Computed values

Ta3Nb3C2N4 in Cm | PBEsol | density of states within about 0.4 eV of the Fermi energy 0.334 states/eV per atom
trigonal ordered PbGe2.5Si2.5 in P3m1 | r2SCAN | density of states within about 0.4 eV of the Fermi energy 0.079 states/eV per atom
antifluorite Ir2P, B_P center, substituted fraction x = 1/8 | PBE (remark: doubtful) | density of states within about 0.4 eV of the Fermi energy 0.456 states/eV per atom
Heusler Co2GaMn, neutral Mn_Ga center, supercell size: 32 atoms | PBE | density of states within about 0.4 eV of the Fermi energy 0.643 states/eV per atom | spin polarization ratio near the Fermi energy 61.81 % | net magnetic moment of the simulation cell (spin only) 36.25 μ_B | max. atomic spin moment ms 2.803 μ_B